DFT results

Within GLLB-SC, SiO$_{2}$ (space group C222$_{1}$, #20) ((100) plane strained biaxially by -1.5%) (remark: doubtful) is found to have a hole eff. mass (directional harmonic avg.) of 3.439 mₑ.

Ga5Al3N8 (space group Cm) (-1% uniaxial strain along [001]) was studied in DFT (PBEsol), where its hole eff. mass (directional harmonic avg.) equals 0.529 mₑ, its strain energy per atom equals 0.891 meV atom⁻¹ and its stress along the uniaxial loading direction (positive for tension) equals -2.513 GPa.

Within optB88-vdW, MgGe2ZrO5 (space group P3m1) is found to have a hole eff. mass (directional harmonic avg.) of 4.292 mₑ.

YBiAlN$_{3}$ (space group Imm2, #44) (pressure: 4 GPa) was studied in DFT (PBE), where its hole eff. mass (directional harmonic avg.) equals 0.351 mₑ.

ordered Hg$_{0.2}$Zn$_{0.8}$S$_{0.6}$Se$_{0.4}$ (space group Cm, #8) ((0001) plane strained biaxially by +1%) was studied in DFT (PBEsol) (remark: doubtful: the gap is so narrow that the bands may be inverted), where its hole eff. mass (directional harmonic avg.) equals 0.177 mₑ.

B$_{12}$GeC$_{2}$ (space group Cm, #8) (under uniaxial strain of -2.4% in the [001] direction) was studied in DFT (PBEsol), where its hole eff. mass (directional harmonic avg.) equals 0.745 mₑ, its strain energy per atom equals 7.115 meV atom⁻¹ and its stress along the uniaxial loading direction (positive for tension) equals -11.47 GPa.

Within DFT (PBE), wurtzite CdTe (space group P6$_{3}$mc, #186) is found to have a hole eff. mass (directional harmonic avg.) of 0.189 mₑ. In the lab, CdTe (F-43m) shows a hole mass of 0.63 m_e.

Within PBE+D3(BJ), AlB$_{3}$N$_{4}$ (space group Imm2, #44) (pressure: 1.5 GPa) (remark: doubtful) is found to have a hole eff. mass (directional harmonic avg.) of 1.114 mₑ.

half-Heusler TaFeSb (space group F-43m, #216) was studied in DFT-LDA, where its hole eff. mass (directional harmonic avg.) equals 0.949 mₑ, its isotropic shear modulus μ (Hill approximation) equals 100.4 GPa, its Hill-averaged Young's modulus equals 259.6 GPa, its second-order elastic constant C$_{11}$ equals 384.7 GPa and its second-order elastic constant C$_{12}$ equals 122.0 GPa.

KH$_{2}$PO$_{3}$S (space group Cm, #8) ((100) plane strained biaxially by +1%) was studied in DFT (PBE), where its hole eff. mass (directional harmonic avg.) equals 7.418 mₑ, its strain energy per atom equals 0.283 meV atom⁻¹ and its average of the two in-plane principal stresses (tension taken as positive) equals 0.300 GPa.

MgScGaO$_{4}$ (space group R3m, #160) ((0001) plane strained biaxially by +1.5%) was studied in DFT (PBEsol), where its hole eff. mass (directional harmonic avg.) equals 1.419 mₑ, its strain energy per atom equals 4.282 meV atom⁻¹ and its average of the two in-plane principal stresses (tension taken as positive) equals 4.048 GPa.

Mg2Cd4Se3Te3 (space group P3m1) was studied in optB88-vdW, where its hole eff. mass (directional harmonic avg.) equals 0.265 mₑ.

Within WC, HfZrS4 (space group P2/m) is found to have a hole eff. mass (directional harmonic avg.) of 0.615 mₑ.

Ga4AlN5 (space group Cm) was studied in DFT (PBE), where its hole eff. mass (directional harmonic avg.) equals 0.411 mₑ.

In3GaP4 (space group Pmm2) (-1.5% biaxial strain in the (001) plane) was studied in DFT (PBEsol), where its hole eff. mass (directional harmonic avg.) equals 0.143 mₑ, its strain energy per atom equals 3.493 meV atom⁻¹ and its average of the two in-plane principal stresses (tension taken as positive) equals -1.550 GPa.

SnZnO$_{2}$ (space group Pm, #6) was studied in PBE+D3(BJ) (remark: doubtful: the gap is so narrow that the bands may be inverted), where its hole eff. mass (directional harmonic avg.) equals 1.701 mₑ.